Computed values

I5 Nb1 Zr1 (P-1), gap: HSE06, wavelength: 589, thickness: 500
functional: an independent-particle absorption spectrum (r2SCAN+D4, shifted to HSE06's gap)
calculated height of the onset of absorption above the band gap: 0.15 eV
refractive index at 589 nm: 2.57
birefringence at 589 nm: 0.763

LuGeSe3 (R-3), gap: HSE06, wavelength: 589, thickness: 500
functional: an independent-particle absorption spectrum (r2SCAN+rVV10, shifted to HSE06's gap)
calculated height of the onset of absorption above the band gap: 0.10 eV
spread of the onset of absorption between polarisations: 0.00 eV
absorption coefficient at 589 nm: 0.00 per μm
limiting solar efficiency of a film 500 nm thick: 17.9 %

C4 K2 N4 Ni2 Pb1 (Fmm2), gap: HSE06, wavelength: 589, thickness: 500
functional: an independent-particle absorption spectrum (r2SCAN, shifted to HSE06's gap)
calculated height of the onset of absorption above the band gap: 0.24 eV
spread of the onset of absorption between polarisations: 1.78 eV
absorption coefficient at 589 nm: 35.71 per μm
limiting solar efficiency of a film 500 nm thick: 19.2 %
birefringence at 589 nm: 0.817

NbCl5 (P-1), gap: HSE06, wavelength: 589, thickness: 500
functional: an independent-particle absorption spectrum (r2SCAN+rVV10, shifted to HSE06's gap)
calculated height of the onset of absorption above the band gap: 0.14 eV
spread of the onset of absorption between polarisations: 0.06 eV
absorption coefficient at 589 nm: 0.00 per μm
limiting solar efficiency of a film 500 nm thick: 1.3 %
refractive index at 589 nm: 2.25
birefringence at 589 nm: 0.259

S3 Sn1 Zr1 (Pnma), gap: HSE06, wavelength: 589, thickness: 500
functional: an independent-particle absorption spectrum (r2SCAN+rVV10, shifted to HSE06's gap)
calculated height of the onset of absorption above the band gap: 0.33 eV
refractive index at 589 nm: 3.45
birefringence at 589 nm: 0.090

Cs3 Mo2 O8 Tl1 (P-3m1), gap: HSE06, wavelength: 589, thickness: 500
functional: an independent-particle absorption spectrum (r2SCAN, shifted to HSE06's gap)
calculated height of the onset of absorption above the band gap: 0.08 eV
spread of the onset of absorption between polarisations: 0.02 eV
absorption coefficient at 589 nm: 0.00 per μm
limiting solar efficiency of a film 500 nm thick: 0.0 %
refractive index at 589 nm: 1.86
birefringence at 589 nm: 0.025

Ba3Tm4O9 (R3), gap: HSE06, wavelength: 589, thickness: 500
functional: an independent-particle absorption spectrum (PBE, shifted to HSE06's gap)
remark: 4f levels left out
calculated height of the onset of absorption above the band gap: 0.11 eV
spread of the onset of absorption between polarisations: 0.23 eV
absorption coefficient at 589 nm: 0.00 per μm
limiting solar efficiency of a film 500 nm thick: 0.0 %
refractive index at 589 nm: 2.01
birefringence at 589 nm: 0.029

Na1 S2 Sb1 (Pc), gap: HSE06, wavelength: 589, thickness: 500
functional: an independent-particle absorption spectrum (r2SCAN, shifted to HSE06's gap)
calculated height of the onset of absorption above the band gap: 0.18 eV
spread of the onset of absorption between polarisations: 0.59 eV
absorption coefficient at 589 nm: 14.06 per μm
limiting solar efficiency of a film 500 nm thick: 27.9 %
refractive index at 589 nm: 3.39
birefringence at 589 nm: 0.854

Ag2 B1 K1 S3 (Pmmn), gap: HSE06, wavelength: 589, thickness: 500
functional: an independent-particle absorption spectrum (r2SCAN+rVV10, shifted to HSE06's gap)
calculated height of the onset of absorption above the band gap: 0.52 eV
spread of the onset of absorption between polarisations: 0.62 eV
absorption coefficient at 589 nm: 0.06 per μm
limiting solar efficiency of a film 500 nm thick: 10.8 %
refractive index at 589 nm: 2.44
birefringence at 589 nm: 0.489

Pb2Hg4CdF10 (I4/mmm), gap: HSE06, wavelength: 589, thickness: 500
functional: an independent-particle absorption spectrum (r2SCAN, shifted to HSE06's gap)
calculated height of the onset of absorption above the band gap: 0.95 eV
refractive index at 589 nm: 2.02
birefringence at 589 nm: 0.292

Cl1 Eu2 H3 S3 (Pm), gap: HSE06, wavelength: 589, thickness: 500
functional: an independent-particle absorption spectrum (r2SCAN+rVV10, shifted to HSE06's gap)
calculated height of the onset of absorption above the band gap: 0.02 eV
spread of the onset of absorption between polarisations: 0.06 eV
absorption coefficient at 589 nm: 0.00 per μm
limiting solar efficiency of a film 500 nm thick: 11.8 %

Na4 P2 Sr1 (R-3m), gap: HSE06, wavelength: 589, thickness: 500
functional: an independent-particle absorption spectrum (r2SCAN, shifted to HSE06's gap)
calculated height of the onset of absorption above the band gap: 0.07 eV
refractive index at 589 nm: 3.06
birefringence at 589 nm: 0.190

Cs3NaPd2H4 (Cmcm), gap: HSE06, wavelength: 589, thickness: 500
functional: an independent-particle absorption spectrum (r2SCAN, shifted to HSE06's gap)
calculated height of the onset of absorption above the band gap: 0.19 eV
spread of the onset of absorption between polarisations: 0.90 eV
absorption coefficient at 589 nm: 12.84 per μm
limiting solar efficiency of a film 500 nm thick: 27.0 %
refractive index at 589 nm: 2.56
birefringence at 589 nm: 0.886

Ga1 I6 Rh1 (F222), gap: HSE06, wavelength: 589, thickness: 500
functional: an independent-particle absorption spectrum (r2SCAN+D4, shifted to HSE06's gap)
calculated height of the onset of absorption above the band gap: 0.35 eV
spread of the onset of absorption between polarisations: 0.12 eV
absorption coefficient at 589 nm: 1.61 per μm
limiting solar efficiency of a film 500 nm thick: 17.4 %
refractive index at 589 nm: 3.14
birefringence at 589 nm: 0.165

β-Ag2HgI4, gap: HSE06, wavelength: 450, thickness: 500
functional: an independent-particle absorption spectrum (r2SCAN+rVV10, shifted to HSE06's gap)
calculated height of the onset of absorption above the band gap: 0.03 eV
refractive index at 450 nm: 2.68
birefringence at 450 nm: 0.032

Cr4 K2 O13 (C2), gap: HSE06, wavelength: 589, thickness: 500
functional: an independent-particle absorption spectrum (r2SCAN, shifted to HSE06's gap)
calculated height of the onset of absorption above the band gap: 0.29 eV
spread of the onset of absorption between polarisations: 0.21 eV
absorption coefficient at 589 nm: 0.00 per μm
limiting solar efficiency of a film 500 nm thick: 1.0 %
refractive index at 589 nm: 1.99
birefringence at 589 nm: 0.095

rhombohedral Sb2Te3 (R-3m), gap: HSE06, wavelength: 589, thickness: 500
functional: an independent-particle absorption spectrum (r2SCAN+D4, shifted to HSE06's gap)
calculated height of the onset of absorption above the band gap: 0.15 eV
spread of the onset of absorption between polarisations: 0.03 eV
absorption coefficient at 589 nm: 116.67 per μm
limiting solar efficiency of a film 500 nm thick: 13.0 %
refractive index at 589 nm: 5.81
birefringence at 589 nm: 2.386
experimental value: refractive index = 9 (trigonal)

Na3AgS2 (Ibam), gap: HSE06, wavelength: 2000, thickness: 500
functional: an independent-particle absorption spectrum (r2SCAN+rVV10, shifted to HSE06's gap)
calculated height of the onset of absorption above the band gap: 0.50 eV
spread of the onset of absorption between polarisations: 0.16 eV

F6 Li2 Mo1 Na1 (R3), gap: HSE06, wavelength: 589, thickness: 500
functional: an independent-particle absorption spectrum (r2SCAN+U, shifted to HSE06's gap)
calculated height of the onset of absorption above the band gap: 0.87 eV
absorption coefficient at 589 nm: 0.00 per μm
limiting solar efficiency of a film 500 nm thick: 0.0 %
refractive index at 589 nm: 1.50
birefringence at 589 nm: 0.005
Abbe number: 67.2

Co1 Mn1 O3 (R-3), gap: own, wavelength: 589, thickness: 500
functional: r2SCAN+U
calculated height of the onset of absorption above the band gap: 0.03 eV
calculated Kane energy of the transition across the least direct gap: 0.23 eV
refractive index at 589 nm: 2.95
birefringence at 589 nm: 0.094

Cu6 Na1 Rb1 S4 (P-1), gap: HSE06, wavelength: 589, thickness: 500
functional: an independent-particle absorption spectrum (r2SCAN, shifted to HSE06's gap)
calculated height of the onset of absorption above the band gap: 0.09 eV
refractive index at 589 nm: 2.94
birefringence at 589 nm: 0.154

Li1 Mo1 O6 Ta1 (P21212), gap: HSE06, wavelength: 589, thickness: 500
functional: an independent-particle absorption spectrum (r2SCAN+rVV10, shifted to HSE06's gap)
calculated height of the onset of absorption above the band gap: 0.05 eV
spread of the onset of absorption between polarisations: 0.05 eV
absorption coefficient at 589 nm: 0.00 per μm
limiting solar efficiency of a film 500 nm thick: 0.0 %
Abbe number: 26.6

Fe3 O4 (I41/amd), gap: HSE06, wavelength: 589, thickness: 500
functional: an independent-particle absorption spectrum (r2SCAN+U, shifted to HSE06's gap)
calculated height of the onset of absorption above the band gap: 1.88 eV
refractive index at 589 nm: 2.44
birefringence at 589 nm: 0.009
experimental value: Fe3 O4 (inverse spinel, Fd-3m): refractive index = 2.42

Ca1 Li3 N3 V1 (C2/m), gap: HSE06, wavelength: 589, thickness: 500
functional: an independent-particle absorption spectrum (r2SCAN+rVV10, shifted to HSE06's gap)
calculated height of the onset of absorption above the band gap: 0.01 eV
spread of the onset of absorption between polarisations: 0.29 eV
absorption coefficient at 589 nm: 8.47 per μm
limiting solar efficiency of a film 500 nm thick: 33.0 %
refractive index at 589 nm: 2.82
birefringence at 589 nm: 0.541